Calculated properties

Compound  System  Method  Remark  Result
gaseous n-C3F7OCF=CF2  name: perfluoro(propyl vinyl ether)  ωB97M-V without VV10//ωB97X-D3(BJ)  -  net dipole moment 0.61 D; isotropic static electronic polarizability 11.1 Å^3
an isolated pair of neutral Li and Na atoms  lowest electronic state found, positive if the Na end is positive  scalar-relativistic r2SCAN  -  μ(R = 0.6 Å) 0.97 D; μ(R = 0.7 Å) 1.25 D; μ(R = 0.8 Å) 1.25 D; μ(R = 0.9 Å) 1.16 D; μ(R = 1 Å) 1.04 D; μ(R = 1.1 Å) 0.92 D
gaseous GaH2(SMe)  name: dihydrido(methanethiolato)gallium  ωB97M-V without VV10//ωB97X-D3(BJ)  -  net dipole moment 1.36 D
an isolated pair of neutral S and Os atoms  lowest electronic state found, positive if the Os end is positive  scalar-relativistic r2SCAN  -  μ(R = 0.7 Å) -0.45 D; μ(R = 0.8 Å) 1.25 D; μ(R = 0.9 Å) 2.54 D; μ(R = 1 Å) -1.60 D; μ(R = 1.1 Å) -0.76 D; μ(R = 1.2 Å) -1.13 D
gaseous Mo(vinyl)F5  name: pentafluoro(vinyl)molybdenum  ωB97M-V without VV10//ωB97X-D3(BJ)  -  net dipole moment 3.00 D
gaseous As(hmds)3  hmds: bis(trimethylsilyl)amido  PBE0-D3(BJ)  -  permanent electric dipole moment 0.29 D; E_HOMO -5.92 eV; theoretical HOMO/LUMO gap, ΔE_H-L 5.62 eV; ZPE 1817.8 kJ mol⁻¹; standard absolute molar entropy, 298 K 1082 J/(mol K); harmonic ν̃ of the most intense IR band 870 cm^-1
gaseous Si(NCO)4  -  PBE0-D3(BJ)  -  permanent electric dipole moment 0.01 D; E_HOMO -9.16 eV; theoretical HOMO/LUMO gap, ΔE_H-L 8.43 eV; ZPE 151.1 kJ mol⁻¹; standard absolute molar entropy, 298 K 488 J/(mol K); harmonic ν̃ of the most intense IR band 2404 cm^-1
gaseous In(dmae)  dmae: 2-dimethylaminoethoxo  PBE0-D3(BJ)  -  permanent electric dipole moment 3.86 D; E_HOMO -5.87 eV; theoretical HOMO/LUMO gap, ΔE_H-L 4.90 eV; ZPE 376.9 kJ mol⁻¹; standard absolute molar entropy, 298 K 394 J/(mol K); harmonic ν̃ of the most intense IR band 2991 cm^-1
gaseous ZnF2  -  PBE0-D3(BJ)  -  permanent electric dipole moment 0.00 D; E_HOMO -10.58 eV; theoretical HOMO/LUMO gap, ΔE_H-L 8.65 eV; ZPE 10.4 kJ mol⁻¹; standard absolute molar entropy, 298 K 252 J/(mol K); harmonic ν̃ of the most intense IR band 787 cm^-1
gaseous CoHCl  -  ωB97X-D3(BJ)  -  net dipole moment 1.79 D
gaseous Cu(acac)(NCMe)  NCMe: acetonitrile, acac: acetylacetonato  PBE0-D3(BJ)  -  permanent electric dipole moment 5.74 D; E_HOMO -5.26 eV; theoretical HOMO/LUMO gap, ΔE_H-L 4.65 eV; ZPE 418.0 kJ mol⁻¹; standard absolute molar entropy, 298 K 513 J/(mol K); harmonic ν̃ of the most intense IR band 1659 cm^-1
gaseous Ta(HCOO)I4  -  ωB97X-D3(BJ)  -  net dipole moment 0.98 D
gaseous NiCl2(AsH3)  -  PBE0-D3(BJ)  -  permanent electric dipole moment 4.66 D; E_HOMO -7.80 eV; theoretical HOMO/LUMO gap, ΔE_H-L 4.26 eV; ZPE 69.8 kJ mol⁻¹; standard absolute molar entropy, 298 K 401 J/(mol K); harmonic ν̃ of the most intense IR band 463 cm^-1
gaseous LaCl3(PH3)  name: trichloro(phosphine)lanthanum  ωB97M-V without VV10//ωB97X-D3(BJ)  -  net dipole moment 1.40 D
gaseous GeCl3I  -  PBE0-D3(BJ)  -  permanent electric dipole moment 1.02 D; E_HOMO -8.45 eV; theoretical HOMO/LUMO gap, ΔE_H-L 5.54 eV; ZPE 13.1 kJ mol⁻¹; standard absolute molar entropy, 298 K 379 J/(mol K); harmonic ν̃ of the most intense IR band 444 cm^-1
gaseous Al(N(CH3)2)2(EtCp)  -  PBE0-D3(BJ)  -  molecular dipole 1.29 D; E_HOMO -5.54 eV; theoretical energy gap between the HOMO and LUMO 5.30 eV; zero-point energy 802.4 kJ mol⁻¹; S⦵ at 298 K 544 J/(mol K)
gaseous PtF2  -  PBE0-D3(BJ)  spin-orbit coupling is treated only roughly  molecular dipole 0.00 D; E_HOMO -8.69 eV; theoretical energy gap between the HOMO and LUMO 3.47 eV; zero-point energy 10.5 kJ mol⁻¹; S⦵ at 298 K 264 J/(mol K)
gaseous Sc(tfac)3  tfac: trifluoroacetylacetonato  PBE0-D3(BJ)  -  permanent electric dipole moment 3.70 D; E_HOMO -7.38 eV; theoretical HOMO/LUMO gap, ΔE_H-L 4.92 eV; ZPE 709.3 kJ mol⁻¹; standard absolute molar entropy, 298 K 858 J/(mol K); harmonic ν̃ of the most intense IR band 1678 cm^-1
gaseous LaCp3(NH3)  -  PBE0-D3(BJ)  -  permanent electric dipole moment 3.93 D; E_HOMO -5.68 eV; theoretical HOMO/LUMO gap, ΔE_H-L 4.82 eV; ZPE 756.4 kJ mol⁻¹; standard absolute molar entropy, 298 K 561 J/(mol K); harmonic ν̃ of the most intense IR band 774 cm^-1
gaseous SiMe3(O2CH)  -  PBE0-D3(BJ)  -  permanent electric dipole moment 2.10 D; E_HOMO -8.14 eV; theoretical HOMO/LUMO gap, ΔE_H-L 7.88 eV; ZPE 355.1 kJ mol⁻¹; standard absolute molar entropy, 298 K 409 J/(mol K); harmonic ν̃ of the most intense IR band 1256 cm^-1
gaseous Ru(C18H30)(cod) (C18H30 has SMILES CCc1c(CC)c(CC)c(CC)c(CC)c1CC)  from the crystal with space group P-1, 2 formula units per primitive cell  rev-vdW-DF2  -  permanent electric dipole moment (μ) 3.06 D; d_avg(Ru–C) 2.215 Å
neutral Be atom interacting with a neutral Nb atom in vacuum  lowest electronic state found, positive if the Nb end is positive  scalar-relativistic r2SCAN  -  μ(R = 0.8 Å) 3.58 D; μ(R = 0.9 Å) 3.79 D; μ(R = 1 Å) 3.90 D; μ(R = 1.1 Å) 3.94 D; μ(R = 1.2 Å) 3.92 D; μ(R = 1.3 Å) 3.81 D
gaseous RuH(OSiF(OSiH3)2)(chd)(CO)2  chd: 1,3-cyclohexadiene  ωB97X-D3(BJ)  -  net dipole moment 6.78 D
gaseous BBr2OCHO  -  ωB97X-D3(BJ)  -  net dipole moment 2.09 D